First-principles data

At the GW (G0W0 from PBE) level, PbTiO3 (lead(II) titanate) (Amm2, no. 38) shows a computed band gap of 3.4 eV.
According to HSE06, ScTaO4 (P21) (+1.5% biaxial strain in the (100) plane) has a computed band gap of 4.6 eV.